DFT results

Na2ZrTeO6 in R-3, (11-20) surface, 11.1 Å film
functional: hybrid DFT (HSE06)
calculated band gap: 4.08 eV

Mn-Fe-Ni compound Mn2Fe4Ni in R-3m, (0001) surface plane, 13.9 Å thick film
functional: PBEsol+DMFT
largest lasting moment of a d shell in the paramagnet: 1.530 μB
largest instantaneous moment of a d shell: 2.283 μB
mass enhancement of the quasiparticles: 2.477

Ba2Co2SiGe in Imma
functional: DFT (PBEsol)
volume: 25.3 Å³/atom

IrSiTe(100) slab in P2_1/c, 11.5 Å thick film
functional: hybrid DFT (HSE06)
electron affinity: 4.67 eV

Ir-Rh compound Ir2Rh7 in P-31m
functional: hybrid DFT (HSE06)
density of states within about 0.4 eV of the Fermi level: 0.892 states/eV per atom

copper indium aluminum oxide (CuInAl4O8) in F-43m
functional: hybrid DFT (HSE06)
calculated gap between filled and empty levels: 1.636 eV

Zr-Ti-Mo-Ir compound ZrTiMoIr in F-43m, neutral Mo-on-Ir antisite, 32-atom supercell, referenced to the pure elements
functional: hybrid DFT (HSE06)
remark: doubtful: it includes the strain energy of another functional's geometry
formation energy: 3.13 eV

mercury zinc telluride (HgZn2Te3) in Imm2, (010) surface plane, 19.7 Å thick film
functional: HISS+SOC
electron affinity: 3.72 eV

Ba3Mg6Pt3AgAu2 in Fmm2
functional: HSEsol
calculated band gap: 0.00 eV

Ir-Al compound IrAl3 in Pnma, (110) surface plane, 7.8 Å thick film
functional: DFT (r2SCAN)
remark: doubtful
surface energy: 1.49 J/m2

Al7PAs6 in R3m, neutral As vacancy (site 6 of 6), 42-atom cell
functional: DFT-LDA
remark: doubtful: the moment doesn't fit the electron count, so bands are partly filled on this k-mesh
net spin moment of the cell: 0.750 μB
largest spin moment on one atom: 0.247 μB

cesium vanadium molybdenum oxide (CsVMo2O8) in P-3m1, (10-10) surface plane, 4.9 Å thick film
functional: DFT (r2SCAN)
surface energy: 1.42 J/m2

barium indium phosphide (BaInP) in Pnma, (100) surface plane, 15.2 Å thick film
functional: SG4
density of states within about 0.2 eV of the Fermi level: 0.418 states/eV per atom

Sc-Zr-Co compound ScZr3Co8 in R3m, Lu at the Sc position, on 1 of 4 sublattice sites
functional: MS-PBEl
density of states within about 0.4 eV of the Fermi level: 1.210 states/eV per atom

Mg-Mn-Pt compound Mg5MnPt6 in Immm, neutral Pt-on-Mg antisite (site 3 of 3), 24-atom supercell, referenced to the pure elements
functional: r2SCAN+rVV10
remark: doubtful: it includes the strain energy of another functional's geometry
formation energy: 1.47 eV

Zr-Zn-Al compound Zr2ZnAl, (100) film, thickness ≈ 11 Å, indexed as {110} in the underlying tetragonal cell
functional: AM05
calculated band gap: 0.00 eV

Fe8Al3 in R-3m
functional: SevenNet-l3i5 (machine-learned potential)
formation energy: -0.26 eV/atom

Mg-Au-Bi compound MgAu2Bi in P4/mmm, neutral Au-on-Mg antisite, 32-atom supercell, referenced to the pure elements
functional: r2SCAN+SOC
remark: doubtful: it includes the strain energy of another functional's geometry
formation energy: 1.45 eV

Cs3Ag2Cl3Br2 in I4/mmm
functional: PET-OMat-S (machine-learned potential)
formation energy: -1.45 eV/atom

barium zinc oxide (BaZnO2) in Cmcm, neutral vacant Ba site, 32-atom supercell, referenced to the pure elements
functional: MACE-MPA-0 (machine-learned potential)
formation energy: 5.96 eV

MgCu2SiS4 in Pmn2_1, As at the Si position, on 1 of 4 sublattice sites
functional: DFT (r2SCAN)
net spin moment of the cell: 0.999 μB
largest spin moment on one atom: 0.127 μB

strontium gold arsenide (SrAuAs) in P-6m2, (11-20) surface plane, 11.0 Å thick film
functional: DFT (r2SCAN)
work function: 3.60 eV

BaZn2Al5 in Immm, (100) surface, 6.3 Å film
functional: DFT (r2SCAN)
remark: doubtful
density of states within about 0.2 eV of the Fermi level: 0.417 states/eV per atom

Co-Ni-Cu compound CoNiCu3 in I4mm
functional: r2SCAN+rVV10
density of states within about 0.2 eV of the Fermi level: 0.565 states/eV per atom
spin polarisation near the Fermi level: -47.97 %
largest spin moment on one atom: 1.983 μB

Sc2SbTe in P4/mmm, (110) surface, 14.5 Å film
functional: BEEF-vdW
remark: doubtful: it includes the strain energy of another functional's geometry
surface energy: 0.44 J/m2

ordered Mg0.25Zn0.75Te(11-20) slab in P3m1, 8.7 Å thick film
functional: GAM
ionization energy: 5.39 eV

Y2Ni2Sn in Immm
functional: MACE-MPA-0 (machine-learned potential)
formation energy: -0.60 eV/atom

copper iron tin sulfide (Cu2FeSnS4) in P-42m
functional: PBEsol+DMFT
largest lasting moment of a d shell in the paramagnet: 3.107 μB
largest instantaneous moment of a d shell: 3.206 μB

barium arsenide (Ba2As) in I4/mmm, (100) surface plane, 7.4 Å thick film
functional: DFT (PBEsol)
mean distance to the nearest neighbour: 3.267 Å
distance between the film's outermost nuclei: 6.405 Å
shortest distance between two atoms: 3.096 Å

ordered Cs0.5Rb0.5LaO2 in P-6m2
functional: hybrid DFT (HSE06)
calculated band gap: 4.43 eV

Zr2Pd3NiAl2 in P3m1
functional: hybrid DFT (HSE06)
calculated band gap: 0.00 eV

ordered PbSnSe0.5Te1.5 in C2/m
functional: BEEF-vdW
remark: doubtful
mean electron effective mass: 0.12 m_e